DFT results

HSE06 hybrid DFT run on Na2HgF5 (P4/mmm) (remark: without LO-TO splitting) finished: highest Γ-point phonon frequency = 478 cm-1
r2SCAN meta-GGA run on MnRh2Al3 (P4/mmm), (001)-plane biaxial strain: -0.75% finished: mean density of states in a window of roughly ±0.2 eV centred on E_F = 0.264 states/eV per atom, spin polarisation near the Fermi level = -2.51 %, largest on-site spin moment = 2.945 Bohr magnetons, E(ε) − E(0) = 1.202 meV atom⁻¹, mean in-plane normal stress in the tension-positive convention = -1.931 GPa
vdW-DF run on CsKS (R-3m) finished: mean atomic volume = 41 Å³/atom
PET-OMAD-S (machine-learned potential) run on Ti2GaGe3 (Amm2) finished: formation energy per atom = -0.5 eV atom⁻¹
PBEsol+DMFT run on MgNbVO2F8 (Cm), +3.6% uniaxial strain along [100] finished: largest long-lived d-shell local moment in the paramagnetic state = 0.035 Bohr magnetons, maximum equal-time d-shell moment = 1.374 Bohr magnetons
r2SCAN meta-GGA run on zincblende magnesium selenide, (111)-plane biaxial strain: +0.75% finished: unit-cell edge length a = 5.957 angstrom, mass density = 3.245 g cm⁻³, average nearest-neighbor distance = 2.574 angstrom, shortest Mg–neighbor distance in the first coordination shell = 2.574 angstrom, first-shell Mg bond distance (max.) = 2.582 angstrom, out-of-plane strain normal to (111) = -0.570 % [experimental value: unstrained MgSe (phase not stated): density 4.21 g/cm³]
PET-OMAD-S (machine-learned potential) run on Hf3Al2B4 (R32), -1.6% uniaxial strain along [1-100] finished: E(ε) − E(0) = 2.676 meV atom⁻¹, longitudinal stress in uniaxial tension (+) or compression (−) = -4.438 GPa
DFT (PBEsol) run on Ti6PtAs2 (P-62m) (remark: without LO-TO splitting) finished: highest Γ-point phonon frequency = 324 cm-1
r2SCAN meta-GGA run on corundum-type vanadium trioxide, (10-10)-plane biaxial strain: -3.6% (remark: without LO-TO splitting) finished: highest Γ-point phonon frequency = 611 cm-1
PBEsol+DMFT run on palladium dioxide (R-3m), keeping the NiO2 lattice finished: largest long-lived d-shell local moment in the paramagnetic state = 0.000 Bohr magnetons, maximum equal-time d-shell moment = 1.093 Bohr magnetons
SevenNet-l3i5+D3(BJ) (machine-learned potential) run on BaTiTa2O8 (C2/m) finished: mean atomic volume = 17 Å³/atom
DFT (PBEsol) run on Cu6TaVTe8 (P-4m2) finished: formation energy per atom = -0.2 eV atom⁻¹
r2SCAN meta-GGA run on InAl3N3Sb (Pm), keeping the InAl3N3As lattice finished: mean density of states in a window of roughly ±0.2 eV centred on E_F = 0.121 states/eV per atom
HISS run on TiTaRuAl (Pmmm) (remark: without LO-TO splitting) finished: highest Γ-point phonon frequency = 392 cm-1
DFT (PBEsol) run on MoSnO4 (P213) finished: reciprocal of the direction-averaged inverse hole effective mass = 2.839 m_e, G_H = 15.68 GPa, aggregate Young's modulus Y (VRH) = 37.14 GPa, c11 = 40.67 GPa, c12 = 9.09 GPa
HSE06 hybrid DFT run on SrLaAgAl (F-43m) finished: lowest zone-centre optic mode frequency (negative when imaginary) = 64.85 cm-1